DFT results

1. Zr₂AlSb₃ (space group #115): PET-MAD-S 1.6 (machine-learned potential) ΔEf -0.64 eV per atom
2. CdInGaSe₂Te₂ (space group #5): DSH computed bandgap 2.06 eV
3. ordered Mg₀.₂₅Zn₀.₂₅Hg₀.₅O (space group #2): AM05 hole effective mass mh* harmonically averaged over directions 1.196 m_e, shear modulus (VRH average) 30.82 GPa, Young's modulus (Voigt–Reuss–Hill average) 83.57 GPa, frequency of the highest optical mode at Γ in the computed cell 609.6 cm^-1, energy of mixing ΔE_mix (reference states: MgHgO₂ and ZnHgO₂, both in space group C2/c) 1.135 meV per atom, ν (Hill average) 0.356
4. LiIrS2 (space group P-3m1): GAM min. optical phonon freq. at Γ (imag. as negative) 133.1 cm^-1, average electronic part of the relative permittivity 10.05, n∞ (orientational average) 3.170
5. ScAlN2 (space group P4/mmm), -1.2% biaxial strain in the (001) plane: PBEsol min. optical phonon freq. at Γ (imag. as negative) 110.5 cm^-1
6. CdHfN₂ (space group #166), under biaxial strain of +0.8% in the (0001) plane: PET-OMat-S (machine-learned potential) elastic strain energy 2.074 meV per atom, mean in-plane stress σ∥ (positive = tensile) 3.212 GPa
7. Ga₄N₃P (space group #156): HSEsol min. optical phonon freq. at Γ (imag. as negative) 73.89 cm^-1
8. Al₂NP (space group #160), (0001) biaxial strain, ε∥ = -3.6%, ε⊥ = 0: HSE06+D3(BJ) computed bandgap 0.00 eV
9. Rb₂YScSe₄ (space group #10): SevenNet-0 (machine-learned potential) ΔEf -1.68 eV per atom
10. ordered Sc₀.₂₅In₀.₂₅Al₀.₅N (space group #115): DD-r²SCANH computed smallest direct gap 3.650 eV
11. SrCu2Ag3 (space group R3m): r²SCAN+SOC atomic volume 19.1 Å³/atom
12. ScCuSi (space group P63/mmc): HSE06 electronic DOS in a window of about ±0.2 eV centered on the Fermi energy 0.261 states/eV per atom, shear modulus (VRH average) 74.43 GPa, Young's modulus (Voigt–Reuss–Hill average) 181.8 GPa, C11 251.7 GPa, C12 71.99 GPa, C13 64.23 GPa
13. Sc₂Sn (space group #139): PET-OMat-S (machine-learned potential) (remark: doubtful: it relaxed to a cell whose proportions differ from the given one's by over 8%) ΔEf -0.42 eV per atom
14. Ba₃Mg₂Cu₂As₄ (space group #164): HSE06 (remark: without LO-TO splitting) top zone-centre optical mode 290 cm^-1
15. Ca₄Co (space group #221): HSE06 atomic volume 34.0 Å³/atom
16. AlInO2 (space group I4mm), +1% uniaxial strain along [110]: r²SCAN+D4 (remark: without LO-TO splitting) top zone-centre optical mode 637 cm^-1
17. Ca₁₀CuAg (space group #139), (110) biaxial strain, ε∥ = +2.4%, ε⊥ = 0: PET-OMat-S (machine-learned potential) min. optical phonon freq. at Γ (imag. as negative) 43.15 cm^-1
18. ordered Cd₀.₂₅Zn₀.₂₅Hg₀.₅Se₀.₇₅Te₀.₂₅ (space group #8): HSE06 electron effective mass m* 0.05 m_e
19. LaHSe₂ (space group #11): PBEsol (remark: doubtful) hole effective mass mh* harmonically averaged over directions 0.543 m_e
20. PtZn₂Al (space group #59): PBEsol bulk resistivity at room temperature 11.7 uOhm cm
21. ordered LiMgSb₀.₅P₀.₅ (space group #99): PBEsol+D3 min. optical phonon freq. at Γ (imag. as negative) -69.06 cm^-1
22. Cr3Si (space group Pm-3n): LDA electronic DOS in a window of about ±0.2 eV centered on the Fermi energy 0.647 states/eV per atom
23. Ni₅Sn (space group #65): AM05 electronic DOS in a window of about ±0.4 eV centered on the Fermi energy 1.372 states/eV per atom, spin polarisation of the electronic states near the Fermi level -18.26 %, maximum local spin moment 0.197 Bohr magnetons
24. Bi4Se4IBr3 (space group Cm): HSE06+D3(BJ) electron effective mass m* 0.26 m_e
25. KSrBi (space group #216): vdW-DF2 ΔEf -0.76 eV per atom
26. Nb₂CrMn (space group #225): HSE06 computed bandgap 0.00 eV
27. ScZrMn₄ (space group #216): PBEsol min. optical phonon freq. at Γ (imag. as negative) 146.0 cm^-1
28. Ag₂ZnZrTe₄ (space group #82): SevenNet-l3i5 (machine-learned potential) C44 11.90 GPa, ν (Hill average) 0.400, speed of sound (longitudinal, polycrystalline) 2.961 km s⁻¹, S-wave velocity of the polycrystalline material 1.212 km s⁻¹, elastic-constant Debye temperature TD 126.5 K
29. Ba₂OsO₆ (space group #164): LDA ΔEf -2.31 eV per atom
30. Mg₂Be₃S₂Se₃ (space group #160): PBEsol atomic volume 19.1 Å³/atom
31. Mo₃IrAgAl₃ (space group #156): TM computed bandgap 0.00 eV
32. Al₆P₅As (space group #21), at 2 GPa: M11-L computed bandgap 2.34 eV